The (100) surface of YSc4N5 (C2/m) (9.4 Å film) was studied in revPBE, where its theoretical band gap equals 0.65 eV.
Within WC, CoNi2Si6 (Immm) is found to have a density of states within about 0.4 eV of the Fermi level of 0.170 states/eV per atom.
Within DFT-PBEsol, a substitutional P impurity at the Si site (site 3 of 3) in GeSi5 (I-4m2) (site fraction 1/25) is found to have a lattice constant a of 3.859 Å, a lattice constant c of 16.43 Å, a mean distance from the doped site to its 4 nearest neighbours of 2.365 Å and a change in volume per atom of -0.771 %.
LaRu2Si2 (I4/mmm) was studied in DFT-PBE, where its density of states within about 0.2 eV of the Fermi level equals 0.435 states/eV per atom.
Within DFT-PBE, Sb substituting for Si in LaRu3Si2 (P6/mmm) (16.7% Sb) is found to have a density of states within about 0.4 eV of the Fermi level of 0.739 states/eV per atom.
The (010) surface of SnGeTe2 (Cm) (d_slab = 6.4 Å) was studied in HSE06@PBE, where its ionization potential equals 4.60 eV.
A neutral In antisite on the Al site (site 2 of 4) in InGaAl4N6 (Cm) (simulation box of 36 atoms) was studied in DFT-PBEsol, where its theoretical widest gap near the Fermi level equals 2.307 eV and its theoretical gap between filled and empty levels equals 2.307 eV.
A substitutional P impurity at the O site (next to 2 Hf) in Ba3HfTi2O9 (Cmm2) (site fraction 1/18) was studied in r2SCAN+D3(BJ)-ATM (remark: doubtful: it includes the strain energy of another functional's geometry), where its substitution energy equals 8.26 eV.
A neutral Zr vacancy in Zr3TiC4 (Pm-3m) (32-atom cell, from the pure elements) was studied in DFT-r2SCAN, where its formation energy equals 9.46 eV.
Within rev-vdW-DF2, a 2D sheet of BP (P63/mmc) (3-layer) is found to have a cleavage energy of 0.38 J/m2.
The (010) surface of Sc4AlInN6 (Pmmn) (9.4 Å film) was studied in optB88-vdW (remark: doubtful: it includes the strain energy of another functional's geometry), where its surface energy equals 2.71 J/m2.
Within DFT-PBE, a neutral Ga self-interstitial in In2GaAlP4 (P3m1) (32-atom cell, chemical potentials of the pure elements) (remark: doubtful: it includes the strain energy of another functional's geometry) is found to have a formation energy of 2.70 eV.